Crystal  Symmetry  Method  Result
Li2BaMg(PO4)2  P-3, no. 147  r²SCAN  mean Bader charge (Li) 0.90 e; mean Bader charge (Ba) 1.63 e; mean Bader charge (Mg) 1.79 e; mean Bader charge (P) 3.86 e; mean Bader charge (O) -1.62 e
MgGa3  Pmm2, no. 25  r²SCAN  mean Bader charge (Mg) 1.55 e; mean Bader charge (Ga) -0.52 e
Sc4Mo2Ga3C3  C2/c, no. 15  r²SCAN  mean Bader charge (Sc) 1.61 e; mean Bader charge (Mo) 0.86 e; mean Bader charge (Ga) -0.88 e; mean Bader charge (C) -1.84 e
zircon-type TmPO4  -  r²SCAN  mean Bader charge (Tm) 2.31 e; mean Bader charge (P) 3.89 e; mean Bader charge (O) -1.55 e
C12H17Cl3N2Pd  P-1, no. 2  r2SCAN+rVV10  mean Bader charge (N) -1.12 e; mean Bader charge (H) 0.06 e; mean Bader charge (Pd) 0.70 e; mean Bader charge (C) 0.15 e; mean Bader charge (Cl) -0.47 e
LaMgPd2Ge2  P-3m1, no. 164  r²SCAN  mean Bader charge (La) 1.57 e; mean Bader charge (Mg) 1.61 e; mean Bader charge (Pd) -1.03 e; mean Bader charge (Ge) -0.56 e
Mg2GaGe  P21/m, no. 11  r²SCAN  mean Bader charge (Mg) 1.57 e; mean Bader charge (Ga) -1.30 e; mean Bader charge (Ge) -1.83 e
Sc2HfRu3Si3  Amm2, no. 38  r²SCAN  mean Bader charge (Sc) 1.57 e; mean Bader charge (Hf) 1.67 e; mean Bader charge (Ru) -0.98 e; mean Bader charge (Si) -0.62 e
FePt2Cu  P4/mmm, no. 123  r²SCAN  mean Bader charge (Fe) 0.94 e; mean Bader charge (Pt) -0.63 e; mean Bader charge (Cu) 0.32 e
Ti3VNi12  P4/mmm  r²SCAN  mean Bader charge (Ti) 1.46 e; mean Bader charge (V) 1.14 e; mean Bader charge (Ni) -0.46 e
ZrPt9Sn2  P4/mmm  r²SCAN  mean Bader charge (Zr) 1.97 e; mean Bader charge (Pt) -0.49 e; mean Bader charge (Sn) 1.22 e
KLiBaZnF6  F-43m, no. 216  r²SCAN  mean Bader charge (K) 0.89 e; mean Bader charge (Li) 0.92 e; mean Bader charge (Ba) 1.73 e; mean Bader charge (Zn) 1.48 e; mean Bader charge (F) -0.84 e
CuZn3  Pmmn, no. 59  r²SCAN  mean Bader charge (Cu) -0.21 e; mean Bader charge (Zn) 0.07 e
NbRh4Zn3  P4/mmm, no. 123  r²SCAN  mean Bader charge (Nb) 1.49 e; mean Bader charge (Rh) -0.67 e; mean Bader charge (Zn) 0.39 e
NiPd2Te2  Ibam, no. 72  r²SCAN  mean Bader charge (Ni) 0.03 e; mean Bader charge (Pd) -0.12 e; mean Bader charge (Te) 0.10 e
Sc5RuAl4  P4/mmm, no. 123  r²SCAN  mean Bader charge (Sc) 1.35 e; mean Bader charge (Ru) -1.88 e; mean Bader charge (Al) -1.22 e
alpha-FeSi2  -  r²SCAN  mean Bader charge (Fe) -0.55 e; mean Bader charge (Si) 0.27 e
K2MgPuS4  P2/m, no. 10  r²SCAN  mean Bader charge (K) 0.80 e; mean Bader charge (Mg) 1.71 e; mean Bader charge (Pu) 1.98 e; mean Bader charge (S) -1.33 e
Rb2In4O7  P-31m, no. 162  r²SCAN  mean Bader charge (Rb) 0.85 e; mean Bader charge (In) 1.88 e; mean Bader charge (O) -1.32 e
PbMo6Se8  R-3, no. 148  r²SCAN  mean Bader charge (Pb) 1.08 e; mean Bader charge (Mo) 0.85 e; mean Bader charge (Se) -0.77 e
Cs3Tl3PbCl8  R-3m, no. 166  r2SCAN+rVV10  mean Bader charge (Cs) 0.86 e; mean Bader charge (Tl) 0.74 e; mean Bader charge (Pb) 1.31 e; mean Bader charge (Cl) -0.76 e
Ca2Pt2Au  Immm, no. 71  r²SCAN  mean Bader charge (Ca) 1.41 e; mean Bader charge (Pt) -1.08 e; mean Bader charge (Au) -0.68 e
La3Si2O8F  C2/c, no. 15  r²SCAN  mean Bader charge (La) 2.27 e; mean Bader charge (Si) 3.30 e; mean Bader charge (O) -1.57 e; mean Bader charge (F) -0.83 e
Ca6AuZn  I4/mmm, no. 139  r²SCAN  mean Bader charge (Ca) 0.69 e; mean Bader charge (Au) -2.25 e; mean Bader charge (Zn) -1.91 e